DFT results

Ge11Si3 [Cm], phosphorus incorporated on the silicon sublattice (site 2 of 3), on 1 of 9 sublattice sites by MACE-MPA-0 (machine-learned potential) → energy of substitution -0.03 eV
Ge2Si [P-1], antimony incorporated on the germanium sublattice (site 3 of 4), on 1 of 16 sublattice sites by optB88-vdW (remark: doubtful) → energy of substitution 0.78 eV
SnGeSeTe [R3m], iodine incorporated on the tellurium sublattice, on 1 of 7 sublattice sites by optB88-vdW (remark: doubtful: it relaxed to a cell whose proportions differ from the given one's by over 8%) → energy of substitution 0.11 eV
anatase titanium(IV) oxide, fluorine incorporated on the oxygen sublattice, 1-in-20 doping, with +2.4% equibiaxial strain parallel to (001) by DFT (PBE) → energy of substitution -0.59 eV
W3Ge2Si4 [C2/m], aluminum incorporated on the silicon sublattice (next to 2 Ge, 3 Si and 5 W), on 1 of 12 sublattice sites by DFT (PBE) → energy of substitution 0.02 eV
WMoS3Te [P3m1], Se substituting for S (site 1 of 3), 1 in 12 by rev-vdW-DF2 → energy of substitution 0.58 eV
Ti3TaSi8 [Cm], Hf substituting for Ti (site 1 of 2), 1 in 6 by PET-MAD-S 1.6 (machine-learned potential) → energy of substitution 0.13 eV
Ba3Zr2HfO9 (barium zirconium hafnium oxide) [P-3m1], indium incorporated on the barium sublattice (site 2 of 2), on 1 of 6 sublattice sites by revPBE (remark: doubtful: it includes the strain energy of another functional's geometry) → energy of substitution 5.46 eV
Ba (elemental barium) [Im-3m], cesium at a substitutional site, on 1 of 32 sublattice sites by r2SCAN meta-GGA (remark: doubtful: it includes the strain energy of another functional's geometry) → energy of substitution 0.67 eV
NbWSSe3 [P3m1], I substituting for Se (site 1 of 3), 1 in 12 by PBE+D3(BJ) → energy of substitution -0.12 eV
W2B (tungsten hemiboride) [I4/mcm], tantalum incorporated on the tungsten sublattice, on 1 of 16 sublattice sites by SevenNet-0 (machine-learned potential) → energy of substitution -0.79 eV
Hf2NbCN2 [P3m1], molybdenum incorporated on the hafnium sublattice (next to 6 N), on 1 of 8 sublattice sites by PET-OMat-S (machine-learned potential) → energy of substitution 3.04 eV
IrNi3GeSi3 [Pm], aluminum incorporated on the silicon sublattice (next to 2 Ge, 1 Ir and 5 Ni), on 1 of 12 sublattice sites by optB88-vdW (remark: doubtful: it includes the strain energy of another functional's geometry) → energy of substitution -0.42 eV
Pt3Al [I4/mcm], Sn substituting for Al, 1 in 8 by DFT (PBEsol) (remark: doubtful: it includes the strain energy of another functional's geometry) → energy of substitution 1.48 eV
SnS2 [I41/amd], Br substituting for S, 1 in 16 by vdW-DF-cx (remark: doubtful: it includes the strain energy of another functional's geometry) → energy of substitution -0.16 eV
Pb3Se2Te [C2/m], sodium incorporated on the lead sublattice (site 2 of 2), on 1 of 15 sublattice sites by PET-OMat-S (machine-learned potential) → energy of substitution -0.75 eV
cubic Laves phase NbCr2, tungsten incorporated on the niobium sublattice, on 1 of 8 sublattice sites by PET-OMAD-S (machine-learned potential) → energy of substitution 0.17 eV
ThNi2B2C [I4/mmm], copper incorporated on the nickel sublattice, on 1 of 10 sublattice sites by r²SCAN+rVV10 → energy of substitution 0.73 eV
Sn4S3Se5 [Pm], bismuth incorporated on the sulfur sublattice (site 1 of 3), on 1 of 6 sublattice sites by SevenNet-l3i5+D3(BJ) (machine-learned potential) → energy of substitution 1.10 eV
TaWMoN3 [R3], Nb substituting for W, under +0.75% of biaxial strain in the (0001) plane, 1 in 4 by r2SCAN meta-GGA (remark: doubtful: it includes the strain energy of another functional's geometry) → energy of substitution -2.52 eV
Zr8C3N5 [Cm], silicon incorporated on the carbon sublattice (site 2 of 3), on 1 of 9 sublattice sites by PET-OMAD-S (machine-learned potential) → energy of substitution 3.12 eV
half-Heusler ScAuSn [F-43m], As substituting for Sn, 1 in 8 by r2SCAN meta-GGA (remark: doubtful: it includes the strain energy of another functional's geometry) → energy of substitution 0.68 eV
Mg3S2Te [P3m1], Al substituting for Mg (next to 1 S and 3 Te), 1 in 12 by r2SCAN meta-GGA (remark: doubtful) → energy of substitution 2.31 eV
LiF [Fm-3m], H substituting for F, 1 in 27 by SevenNet-l3i5 (machine-learned potential) → energy of substitution 5.34 eV